Computed values

ordered AlAs₀.₇₅Sb₀.₂₅ (R3m), ε_biax = +1% in the (0001) plane by PET-OMAD-S (machine-learned potential) → V/N 24.7 Å³/atom
ordered BiGa₀.₅In₀.₅S₃ (P6̄m2), uniaxial [0001] strain of -1.5% by SevenNet-0 (machine-learned potential) → strain energy per atom 0.880 meV/atom, axial stress under uniaxial loading (tensile positive) -0.735 GPa
ordered InP₀.₃₇₅As₀.₆₂₅ (Amm2) by PET-OMat-S (machine-learned potential) → Voigt–Reuss–Hill shear modulus 27.84 GPa, Young's modulus E in the Hill approximation 70.79 GPa, VRH Poisson's ratio 0.271, empirically estimated Vickers hardness 4.204 GPa, vL (polycrystal) 4.186 km s⁻¹, isotropic aggregate VS 2.345 km s⁻¹
Si₆GeC₅ (P31m), ε_biax = -2% in the (0001) plane by PBE → cell parameter a 5.485 angstrom, c-axis lattice parameter 5.339 angstrom, volumetric mass density 3.596 g/cm^3, mean NN distance 1.929 angstrom, minimum first-shell distance around Ge 2.247 angstrom, distance from germanium to the furthest atom in its first coordination sphere 2.288 angstrom
VWN₂ (R3̄m), lattice parameters set to ZrWN₂ values by AM05 → electronic DOS in a window of about ±0.2 eV centered on the Fermi energy 0.968 states/eV per atom, average band velocity magnitude at EF 3.187 10⁵ m/s, spin polarisation in the vicinity of the Fermi level 47.09 %, largest single-site spin moment (m_max) 1.517 μB
ordered Zr₀.₇₅Hf₀.₂₅O₂ (Amm2), uniaxial [100] strain of -2% by PBE → electron effective mass 0.87 m_e
SnSSe, sheet by SevenNet-0 (machine-learned potential) (remark: without LO-TO splitting) → highest phonon wavenumber at q = 0 (without LO–TO splitting) 257 cm-1
titanium ditelluride, sheet by MS2 → valence band maximum below the vacuum level 5.32 eV
Pb2Si3 (C2/m) by TPSS → computed E_gap 0.00 eV
MgSbF₅ (P2₁/c), ε_biax = +1.6% in the (010) plane by r2SCAN (remark: doubtful) → harmonic average of the effective mass of holes over crystal directions 3.229 m_e
ordered Ta₀.₅Nb₀.₅P (Pmm2), uniaxial [010] strain of +1.6% by LDA → electronic DOS in a window of about ±0.2 eV centered on the Fermi energy 0.172 states/eV per atom
nordenskiöldine (CaB₂SnO₆) by PBEsol (remark: without LO-TO splitting) → highest phonon wavenumber at q = 0 (without LO–TO splitting) 1222 cm-1